{"formula": "Ti2Ni3Si4", "sg": "Cmce", "case": "(110) surface, 7.0 Å film", "xc": "DFT (r2SCAN)", "work function [eV]": 4.64}
{"formula": "FeCoPt", "sg": "P-6m2", "case": "(11-20) surface, 10.2 Å film", "xc": "AM05", "work function [eV]": 4.75}
{"formula": "Mo₆Nb₅Ta(001) surface", "sg": "Immm, No. 71", "case": "6.8 Å film", "xc": "DFT (PBEsol)", "work function [eV]": 4.67}
{"formula": "Zn₅Au₂Ir(100) surface", "sg": "I4/mmm, No. 139", "case": "4.0 Å film", "xc": "SOGGA", "remark": "doubtful: the cells may differ in a second way, such as a distortion that only some of them made, so their differences needn't come from the stated change", "work function [eV]": 4.36}